First-principles data

| Compound | Symmetry | System | Method | Remark | Result |
|---|---|---|---|---|---|
| GeK2MgSe4 | I-42m | - | PBEsol+D3(BJ) | doubtful: it includes the strain energy of another functional's geometry | formation energy -0.95 eV per atom |
| IrNb2PdSi2 | Pmc2_1 | (010) slab, thickness t = 22.0 Å | HSE06 | - | calculated band gap 0.00 eV |
| GaNSc3 | Pm-3m | neutral vacant N site, 35-site supercell, all Δμ = 0 relative to the elemental phases | r2SCAN | - | formation energy 5.46 eV |
| ScZrBi | P4/nmm | - | MACE-MPA-0 (machine-learned potential) | - | formation energy -0.49 eV per atom |
| GaPd2SiSr | P4/nmm | - | r2SCAN | - | lattice constant a 4.336 Å; lattice constant c 10.18 Å |
| CHf2Se | R3m | substitutional Mo impurity at the Hf site (site 1 of 2), 1 out of 14 | PBEsol | - | substitution energy 2.72 eV |
| Y3CTe | Cmcm | (100) surface, 7.6 Å film | SOGGA | - | density of states within about 0.2 eV of the Fermi level 0.689 states/eV per atom |
| GaIn4N5 | R3m | substitutional O impurity at the N site (site 5 of 5), 1 out of 15 | LDA | doubtful: it includes the strain energy of another functional's geometry | substitution energy -2.13 eV |
| CdF6MgRb2 | Fm-3m | - | HSE12s | - | calculated band gap 7.85 eV |
| C7Hf3Nb3Ti | Cm | neutral vacant C site (site 4 of 7), 42-site supercell, all Δμ = 0 relative to the elemental phases | HSE06 | doubtful: it includes the strain energy of another functional's geometry | formation energy 0.67 eV |
| MoP | - | slab cut parallel to the (110) plane, film thickness ~8 Å | PBEsol | - | density of states within about 0.2 eV of the Fermi level 0.813 states/eV per atom |
| CaGaScZn | F-43m | (110) slab, thickness t = 4.9 Å | r2SCAN | - | surface energy 0.73 J/m² |
| AsGa4P2Sb | Pm | neutral Ga antisite on the As site, 32-site supercell, all Δμ = 0 relative to the elemental phases | HSE06 | doubtful: it includes the strain energy of another functional's geometry | formation energy 2.15 eV |
| Fe9Ge | C2/m | (010) slab, thickness t = 6.0 Å | PBEsol | - | density of states within about 0.2 eV of the Fermi level 0.951 states/eV per atom; spin polarisation near the Fermi level -30.37 %; largest spin moment on one atom 2.554 μB |
| tetragonal perovskite HfO3Sr | - | substitutional C impurity at the O site (6-fold site), 1 out of 18 | HSE06 | doubtful: it includes the strain energy of another functional's geometry | substitution energy 8.99 eV |
| InPO4 | I-4 | - | r2SCAN | - | lattice constant a 5.211 Å; lattice constant c 7.652 Å |
| Ta4Re2MoIr | Pmmm | - | r2SCAN | - | density of states within about 0.4 eV of the Fermi level 0.439 states/eV per atom; shear modulus (Hill average) 133.7 GPa; Young's modulus (Hill average) 346.1 GPa; Poisson's ratio (Hill average) 0.295; longitudinal speed of sound in a polycrystal 5.101 km/s; transverse speed of sound in a polycrystal 2.751 km/s |
| InLa2ScSe6 | Pm | - | rev-vdW-DF2 | - | hole mass (harmonic mean over directions) 0.482 m_e |
| Ca4Ag2CN | Amm2 | - | r²SCAN+rVV10 | - | density of states within about 0.4 eV of the Fermi level 0.362 states/eV per atom |
| AsCoNb | Pnma | (010) slab, thickness t = 7.4 Å | vdW-DF2 | - | density of states within about 0.2 eV of the Fermi level 1.047 states/eV per atom |
| Zr3Ni2Si4 | C2/m | - | SevenNet-l3i5 (machine-learned potential) | - | lowest optical phonon at the zone centre (negative if imaginary) 84.40 cm⁻¹ |
| Cu2Sn | P4/nmm | - | LDA | doubtful | density of states within about 0.4 eV of the Fermi level 0.314 states/eV per atom |
| C16 Al2Cu | - | substitutional Ir impurity at the Cu site, 25% Ir-doped | OFR2 | - | density of states within about 0.4 eV of the Fermi level 0.375 states/eV per atom |
| O3ScSm | Pnma | - | HISS | - | largest spin moment on one atom 4.872 μB |